Calculated properties

[r2SCAN+rVV10] Ti3Co2Cu3 in P-62m, #189, (10-10) facet, 16.8 Å film: work function φ = 4.02 eV
[DFT (r2SCAN)] MgZrSn, (001) film, about 8 Å thick (on the ordered crystal's own axes), with Pb for the outermost Sn: work function φ = 4.12 eV
[SOGGA] ScPdGa in Pnma, #62, (001) facet, 15.0 Å film: work function φ = 4.45 eV
[DFT (PBEsol)] Fe5Sn in C2/m, #12, (100) facet, 14.3 Å film: work function φ = 4.17 eV
[hybrid DFT (HSE06)] ZrAuGe2 in P4/nmm, #129, (101) facet, 14.4 Å film: work function φ = 4.92 eV
[hybrid DFT (HSE06)] LaCo2Ga5 in Immm, #71, (100) facet, 4.0 Å film: work function φ = 3.79 eV
[DFT (LDA)] VMo3 in Fm-3m, #225, (110) facet, 8.7 Å film: work function φ = 4.86 eV
[DFT (PBEsol)] Pt2Ni3 in I4/mmm, (101) surface, 5.3 Å film: work function φ = 5.17 eV
[r2SCAN+D3(BJ)-ATM] Y4Ag2InGa in R-3m, (11-20) surface, 5.1 Å film: work function φ = 3.51 eV
[DFT (PBEsol)] SrPt2InSb in P2_1/m, #11, (010) facet, 9.0 Å film: work function φ = 3.83 eV
[DFT (r2SCAN)] Ni5AlSe2, atomically thin sheet: work function φ = 4.91 eV
[DFT (LDA)] indium bismuthide in Pmmn, #59, (010) facet, 11.3 Å film: work function φ = 4.16 eV
[optB88-vdW] dihafnium nitride in Pnnm, #58, (010) facet, 13.6 Å film: work function φ = 3.61 eV
[hybrid DFT (HSE06)] Ag3CuAl2, (110)-cut slab, about 9 Å thick (on the ordered crystal's own axes), with Ir for the outermost Ag: work function φ = 4.66 eV
[DFT (r2SCAN)] Ta2S, substitutional vanadium impurity at the tantalum site (13-fold site) in a sheet, 25% V (remark: doubtful): work function φ = 4.54 eV
[GAM] TaMo2CN2 in P-6m2, (11-20) surface, 4.3 Å film: work function φ = 4.02 eV